## amorphous SiO2 with 4.1 OH groups per square nanometer, reaction O-H* + O-SiMe2Cl* → (O)2SiMe2* + HCl (later ligand exchange; following O-H* + SiMe2Cl2 → O-SiMe2Cl* + HCl; the grafted Si is bonded to one O of the surface), A = 1.45 nm² per surface cell
HSE06-D3(BJ)//r²SCAN+rVV10 results
remark: r2SCAN+rVV10 missed its lab check on barriers; one patch of a glass that a learned potential made
activation energy: 1.37 eV
E_b,rev referenced to the adsorbed products: 1.06 eV

## Pb2ZrTiO6 (#160), Li_Zr
DFT-HSE06 results
remark: a lower state may be missing; a further charge may be stable
q_max (stable charge states): 3 e